crystal & space group & method & result & observed \\
\hline
iron oxide (Fe$_2$O$_3$) & Pbca, orthorhombic & r2SCAN+U & ρ$_{calc}$ 5.30 g cm⁻³; formation energy ΔE$_{cp}$ relative to the most competing phases 32 meV per atom & Fe2O3 (hexagonal, R-3c): density 5.25 g/cm³ (298 K) \\
molybdenum chloride (MoCl$_3$) & Pm$\bar{3}$m, cubic & r2SCAN+U+rVV10 & ρ$_{calc}$ 2.84 g cm⁻³ & MoCl3 (α, C2/m): density 3.74 g/cm³ \\
rubidium palladium arsenide (Rb$_2$Pd$_7$As$_4$) & R$\bar{3}$m, rhombohedral & r²SCAN & ρ$_{calc}$ 7.30 g cm⁻³; cohesion energy 3.63 eV/atom; DOS at E$_F$ 0.51 per eV per atom & - \\
zirconium nickel antimonide (ZrNiSb) & Pnma, orthorhombic & PBE & ρ$_{calc}$ 8.32 g cm⁻³; formation energy ΔE$_{cp}$ relative to the most competing phases 4 meV per atom; cohesion energy 5.19 eV/atom; DOS at E$_F$ 0.53 per eV per atom & - \\
Na2La2SnSe5 & C2/m & r2SCAN+rVV10 & ρ$_{calc}$ 4.99 g cm⁻³; formation energy ΔE$_{cp}$ relative to the most competing phases 17 meV per atom; cohesion energy 4.46 eV/atom & - \\
potassium titanium manganese antimonide (K$_4$TiMn$_2$Sb$_4$) & I$\bar{4}$2m, tetragonal & r2SCAN+rVV10 & ρ$_{calc}$ 3.77 g cm⁻³; cohesion energy 2.96 eV/atom & - \\
La-Rh-Zn compound LaRhZn & Pnma, orthorhombic & r²SCAN & ρ$_{calc}$ 8.29 g cm⁻³; formation energy ΔE$_{cp}$ relative to the most competing phases 7 meV per atom; cohesion energy 4.31 eV/atom; DOS at E$_F$ 0.487 per eV per atom & - \\
Lu-Mg-Ni compound LuMgNi$_4$ & F$\bar{4}$3m, cubic & r²SCAN & ρ$_{calc}$ 8.87 g cm⁻³; formation energy ΔE$_{cp}$ relative to the most competing phases -48 meV per atom; cohesion energy 4.48 eV/atom; DOS at E$_F$ 0.69 per eV per atom & - \\
Ba2NiTaO6 & R-3m & r²SCAN & ρ$_{calc}$ 7.29 g cm⁻³; formation energy ΔE$_{cp}$ relative to the most competing phases 30 meV per atom; cohesion energy 6.12 eV/atom & - \\
potassium aluminum telluride (KAlTe$_2$) & I$\bar{4}$m2, tetragonal & r²SCAN & ρ$_{calc}$ 4.01 g cm⁻³; formation energy ΔE$_{cp}$ relative to the most competing phases 63 meV per atom; cohesion energy 3.15 eV/atom & - \\
Cs2KYF6 & Fm-3m & r²SCAN & ρ$_{calc}$ 4.01 g cm⁻³; formation energy ΔE$_{cp}$ relative to the most competing phases -15 meV per atom; cohesion energy 4.76 eV/atom & - \\
cesium silver fluoride (CsAgF$_4$) & P$\bar{6}$2m, hexagonal & r²SCAN & ρ$_{calc}$ 4.62 g cm⁻³; formation energy ΔE$_{cp}$ relative to the most competing phases 69 meV per atom; cohesion energy 3.04 eV/atom & - \\
cadmium manganese iodide (Cd$_2$MnI$_6$) & Pm, monoclinic & r2SCAN+U & ρ$_{calc}$ 5.09 g cm⁻³; formation energy ΔE$_{cp}$ relative to the most competing phases 32 meV per atom & - \\
alpha-Mg$_3$Sb$_2$ & - & r2SCAN+rVV10 & ρ$_{calc}$ 4.05 g cm⁻³; formation energy ΔE$_{cp}$ relative to the most competing phases 7 meV per atom; cohesion energy 2.69 eV/atom & density 4.088 g/cm³ (298 K) \\
tantalum nickel germanide (TaNiGe) & Pnma, orthorhombic & r²SCAN & ρ$_{calc}$ 12.37 g cm⁻³; formation energy ΔE$_{cp}$ relative to the most competing phases -77 meV per atom; cohesion energy 5.95 eV/atom; DOS at E$_F$ 0.45 per eV per atom & - \\
Sc-Fe-Co compound Sc$_2$Fe$_4$Co$_7$ & R$\bar{3}$m, rhombohedral & PBE & ρ$_{calc}$ 7.36 g cm⁻³; formation energy ΔE$_{cp}$ relative to the most competing phases 90 meV per atom; cohesion energy 4.96 eV/atom; DOS at E$_F$ 0.94 per eV per atom & - \\
NbMn & Pm-3m & r²SCAN & ρ$_{calc}$ 8.64 g cm⁻³; formation energy ΔE$_{cp}$ relative to the most competing phases 31 meV per atom; cohesion energy 4.81 eV/atom; DOS at E$_F$ 0.30 per eV per atom & - \\
sodalite-type SiO$_2$ & - & r²SCAN & ρ$_{calc}$ 1.68 g cm⁻³; formation energy ΔE$_{cp}$ relative to the most competing phases 20 meV per atom; cohesion energy 6.45 eV/atom & SiO2 (phase not stated): density 2.65 g/cm³ (crystalline), cohesive energy 6.25 eV per atom (from heats of formation and atomization) \\
Tl$_2$MnGeTe$_4$ & I$\bar{4}$2m, tetragonal & r²SCAN & ρ$_{calc}$ 6.75 g cm⁻³; cohesion energy 2.90 eV/atom & - \\
Ag$_2$SnBr$_2$F$_4$ & I4/mmm, tetragonal & r2SCAN+rVV10 & ρ$_{calc}$ 5.19 g cm⁻³; formation energy ΔE$_{cp}$ relative to the most competing phases 65 meV per atom; cohesion energy 3.43 eV/atom & - \\
K2LiScSb2 & P-4m2 & r²SCAN & ρ$_{calc}$ 3.25 g cm⁻³; formation energy ΔE$_{cp}$ relative to the most competing phases -49 meV per atom; cohesion energy 2.93 eV/atom & - \\
LaLuO3 & Pnma & PBE & ρ$_{calc}$ 8.05 g cm⁻³; formation energy ΔE$_{cp}$ relative to the most competing phases 13 meV per atom; cohesion energy 7.01 eV/atom & - \\
potassium lithium gallium arsenide (K$_2$LiGaAs$_2$) & Ibam, orthorhombic & PBE & ρ$_{calc}$ 3.27 g cm⁻³; cohesion energy 2.56 eV/atom & - \\
K2NiF4-type K$_2$MgF$_4$ & - & r2SCAN+rVV10 & ρ$_{calc}$ 2.93 g cm⁻³; formation energy ΔE$_{cp}$ relative to the most competing phases -1 meV per atom; cohesion energy 4.47 eV/atom & density 2.88 g/cm³ (pycnometry) \\
Mn$_2$Br$_3$Cl & P$\bar{3}$m1, trigonal & PBE & ρ$_{calc}$ 4.10 g cm⁻³; formation energy ΔE$_{cp}$ relative to the most competing phases 43 meV per atom; cohesion energy 3.06 eV/atom & - \\
(H$_2$S$_2$)(Br$_2$) & P$\bar{1}$, triclinic & r2SCAN+D4 & ρ$_{calc}$ 3.01 g cm⁻³ & - \\
manganese iron nitride (MnFe$_3$N$_4$) & P$\bar{4}$3m, cubic & r²SCAN & ρ$_{calc}$ 5.32 g cm⁻³; formation energy ΔE$_{cp}$ relative to the most competing phases 43 meV per atom; cohesion energy 4.76 eV/atom; DOS at E$_F$ 0.32 per eV per atom & - \\
L21 LaAg$_2$In & - & r²SCAN & ρ$_{calc}$ 8.35 g cm⁻³; cohesion energy 3.42 eV/atom; DOS at E$_F$ 0.36 per eV per atom & - \\
PdGeF$_8$ & Imm2, orthorhombic & PBE & ρ$_{calc}$ 4.30 g cm⁻³; formation energy ΔE$_{cp}$ relative to the most competing phases 64 meV per atom; cohesion energy 3.37 eV/atom & - \\
NbIBr$_3$ & Immm, orthorhombic & r2SCAN+rVV10 & ρ$_{calc}$ 4.87 g cm⁻³; formation energy ΔE$_{cp}$ relative to the most competing phases 8 meV per atom; cohesion energy 3.47 eV/atom & - \\
CsAgSiCl$_6$ & P$\bar{4}$2$_1$m, tetragonal & r2SCAN+rVV10 & ρ$_{calc}$ 3.12 g cm⁻³; formation energy ΔE$_{cp}$ relative to the most competing phases 18 meV per atom; cohesion energy 3.34 eV/atom & - \\
cesium copper cadmium telluride (CsCuCdTe$_2$) & Cmme, orthorhombic & r2SCAN+rVV10 & ρ$_{calc}$ 5.46 g cm⁻³; cohesion energy 2.87 eV/atom & - \\